Simulation summary

At the r²SCAN level, an O atom (bonded to 3 Ga; 2.88 Å from the defect) at an O vacancy holding one H (charge +1; as H on metal; the missing O was bonded to 3 Ga; nearest metals Ga at 1.6 Å, Ga at 2.8 Å, Ga at 2.9 Å, In at 3.1 Å and Ga at 3.5 Å) in amorphous indium gallium oxide with an atomic In:Ga ratio of 1:2 (remark: not checked against measurements; a learned potential made the glass; without the cell's charged background, about 0.2 eV higher per unit of positive charge; with the core hole its sign may differ) shows an initial-state O 1s binding-energy shift (relative to its element's mean in the defect-free film) of -0.03 eV and an initial-state O 1s binding-energy shift (relative to the same atom without the defect) of -0.09 eV. At the r²SCAN level, an O atom (bonded to 2 Ga and 1 Zn; 2.54 Å from the defect) at interstitial H (charge -1; as H on metal; nearest metals Ga at 1.5 Å, Zn at 2.4 Å, Ga at 2.5 Å, Ga at 2.9 Å and Ga at 3.3 Å) in amorphous gallium zinc oxide with an atomic Ga:Zn ratio of 2:1 (remark: not checked against measurements; a learned potential made the glass; usually not the lowest form at this charge; without the cell's charged background, about 0.2 eV higher per unit of positive charge; with the core hole its sign may differ) shows an initial-state O 1s binding-energy shift (relative to its element's mean in the defect-free film) of 0.03 eV and an initial-state O 1s binding-energy shift (relative to the same atom without the defect) of -0.16 eV. According to r²SCAN, an O atom (bonded to 2 In and 1 Ga; 3.18 Å from the defect) at interstitial H (charge +1; as a hydroxyl; nearest metals Zn at 2.2 Å, In at 2.4 Å, In at 2.6 Å, Ga at 2.6 Å and In at 2.9 Å) in a-InGaZnO (In:Ga:Zn = 3:1:1) (remark: not checked against measurements; a learned potential made the glass; without the cell's charged background, about 0.2 eV higher per unit of positive charge; with the core hole its sign may differ) has an initial-state O 1s binding-energy shift (relative to its element's mean in the defect-free film) of -0.11 eV and an initial-state O 1s binding-energy shift (relative to the same atom without the defect) of 0.15 eV. According to r²SCAN, an O atom (bonded to 3 In and 1 Zn; 2.93 Å from the defect) at interstitial H (charge +1; as a hydroxyl; nearest metals Zn at 2.3 Å, Zn at 2.4 Å, In at 2.5 Å, Zn at 2.5 Å and Zn at 2.6 Å) in amorphous indium zinc oxide with an atomic In:Zn ratio of 1:2 (remark: not checked against measurements; a learned potential made the glass; without the cell's charged background, about 0.2 eV higher per unit of positive charge; with the core hole its sign may differ) has an initial-state O 1s binding-energy shift (relative to its element's mean in the defect-free film) of -0.03 eV and an initial-state O 1s binding-energy shift (relative to the same atom without the defect) of 0.14 eV.